DFT results

formula & system & method & remark & result \\
\hline
gaseous tin tetrabromide (SnBr4) & Sn atom (bonded to 4 Br), one molecule in free space & HSE06 ΔSCF on r2SCAN+rVV10 geometries & its calibration, in a metal, may not carry over & core-level Sn 3d5/2 binding energy (from the vacuum level, calibrated to one measured line) 494.57 eV \\
a-InGaZnO$_4$ (6.9 OH/nm²) & Sn atom (in C8H25N4Sn; bonded to 4 N, and to O of the surface) of reacted Sn(NMe2)4 (turned into C8H25N4Sn (with H from the slab, on Ga and O)), θ = 0.86 nm⁻² & PBEsol ΔSCF on r2SCAN+rVV10 geometries & its lab check passed, but had no case like this; one small patch, and a learned potential made the glass; the surface is metastable, as it has a lower form; its calibration, in a metal, may not carry over; other products may be lower & core-level Sn 3d5/2 binding energy (from the vacuum level of the adsorbate-free surface, calibrated to one measured line) 491.63 eV \\
gaseous (tert-butyl)tris(dimethylamido)tin (Sn(tBu)(NMe2)3) & Sn atom (bonded to 3 N and C), isolated molecule & HSE06 ΔSCF on r2SCAN+rVV10 geometries & its calibration, in a metal, may not carry over & core-level Sn 3d5/2 binding energy (from the vacuum level, calibrated to one measured line) 491.31 eV \\
Cl/Si(100)-(2×1) (1 ML, one Cl per dimer atom) & Sn atom (in C4H12N2Sn; bonded to 2 N, and to 2 Cl of the surface) of reacted Sn(NMe2)4 (split into C4H12Cl2N2Sn (with Cl2 from the slab, with no bond to the surface) and 2 × C2H6N (on Si)), θ = 0.85 nm⁻² & r2SCAN ΔSCF on r2SCAN+rVV10 geometries & its lab check passed, but had no case like this; its calibration, in a metal, may not carry over; other products may be lower; less sure, as electrons probably drifted into a level that the hole pulls down & core-level Sn 3d5/2 binding energy (from the vacuum level of the adsorbate-free surface, calibrated to one measured line) 492.19 eV \\
hydroxylated rutile SnO2(110), with 4.7 terminal OH and 4.7 bridging OH per nm² & - & PBEsol ΔSCF on r2SCAN+rVV10 geometries & its lab check passed, but had no case like this; its calibration, in a metal, may not carry over & core-level Sn 3d5/2 binding energy (interior line, about 7 Å deep, from the vacuum level, calibrated to one measured line) 491.76 eV \\
a-Al$_2$O$_3$/a-InGaZnO$_4$ stack & added Sn atom (bonded to 5 O at 1.97 to 2.11 Å; 1.0 Å into the amorphous InGaZnO4 from the interface) at Sn on Ga's site with added H (charge +2; 0.5 Å into the amorphous InGaZnO4 from the interface) in a stack & r2SCAN ΔSCF on HSE06 geometries & atoms' shifts narrowly missed their lab check; one small model of the interface; includes a wider rearrangement of the stack; atoms move off their sites & core-level Sn 3d5/2 binding energy (from the valence band maximum of amorphous InGaZnO4, calibrated to one measured line) 485.39 eV \\
gaseous tin tetrachloride (SnCl4) & Sn atom (bonded to 4 Cl), one molecule in free space & r2SCAN ΔSCF on r2SCAN+rVV10 geometries & its calibration, in a metal, may not carry over & core-level Sn 3d5/2 binding energy (from the vacuum level, calibrated to one measured line) 495.00 eV \\